{"formula": "orthorhombic W4Re intermetallic", "sg": "#69", "xc": "r²SCAN", "remark": "with spin-orbit coupling", "formation energy with respect to competing phases [meV per atom]": 54}
{"formula": "orthorhombic tungsten boride (W3B2)", "sg": "#65", "xc": "r²SCAN", "remark": "with spin-orbit coupling", "formation energy with respect to competing phases [meV per atom]": 32}